Calculated properties

PET-OMAD-S (machine-learned potential) predicts that Ca4 O3 S1 [Pm3̄m, No. 221] (remark: doubtful: the cell and its end members may not have kept one structure) has an energy of mixing ΔE_mix (reference states: CaS and CaO, both in space group Fm3̄m) of 248.2 meV per atom.